First-principles data

rSCAN run on V8Ga2PbSi in I4/mmm, No. 139 (remark: doubtful: it includes the strain energy of another functional's geometry) finished: ΔE_mix vs. P4/mmm V4GaPb and P4/mmm V4GaSi = 46.48 meV per atom